DFT results

Ca1 Mg2 Pd4 Y1 (P6̄m2)
functional: hybrid DFT (HSE06)
near-Fermi-level density of states (DOS, window half-width ≈ 0.2 eV): 0.402 states/eV per atom

C2 Hg1 N2 (I4̄2d), at 2 GPa
functional: HSE06+D3(BJ)
calculated band gap Eg: 5.97 eV